an extra Mo atom in amorphous Al2O3, charge +2, Fermi level at mid-gap, mean over cells' lowest sites | PBEsol on r2SCAN geometries (remark: not checked against measurements; a learned potential made the glass; the glass settled further in some cells; this method may prefer other sites) | heat of solution relative to bulk Mo 3.11 eV | E_sol vs. isolated Mo atom -4.00 eV
titanium diboride (P6/mmm), Ag at the Ti position (AgTi) | optB86b-vdW on r2SCAN geometries (remark: not checked against measurements; may not be converged with the cell's size) | E_sol(Ag), μ_Ag = E_bulk(Ag), μ_Ti = E_bulk(Ti) 6.73 eV
ZrO2 (amorphous), one H2O molecule, deepest energy well in a single cell, centered 1.54 Å from the closest atom of the undisturbed matrix, with a closest contact of 1.49 Å between H and O | r2SCAN+rVV10 (remark: not checked against measurements; a learned potential made the glass; bonds of the glass change; for the intact gas, which may also react with the glass) | incorporation energy E_inc (free-gas reference, negative means bound) -0.83 eV | solution-energy zero-point correction ΔE_ZPE 0.11 eV
TiAlN2 (I41/amd), W at the Al position (WAl), ordered phase of the alloy | PBEsol on r2SCAN geometries (remark: not checked against measurements) | E_sol(W), μ_W = E_bulk(W), μ_Al = E_bulk(Al) 1.29 eV